Simulation summary

- Ag3 As1 Se4 in I-42m, no. 121, holes: HSE06+SOC highest power factor over relaxation time (with a coefficient of at least 100 microvolt per K, 300 K) 11 ×10¹⁰ W/(m K² s)
- As4 Ge1 Te7 in P-3m1, no. 164, holes: r2SCAN+SOC (remark: The undoped crystal's own electrons and holes change the coefficient by 10 μV/K or more up to 10¹⁸ per cm³ at 300 K, up to 10¹⁹ at 600 K and up to 10²⁰ at 900 K, and the second set's often at heavier doping and lower temperature too. Those values, of which some even have their sign reversed, hang on the gap, and on giving electrons and holes the same relaxation time. r2SCAN usually makes a gap too narrow) highest power factor over relaxation time (300 K) 16 ×10¹⁰ W/(m K² s), highest power factor over relaxation time (600 K) 29 ×10¹⁰ W/(m K² s), highest power factor over relaxation time (900 K) 33 ×10¹⁰ W/(m K² s)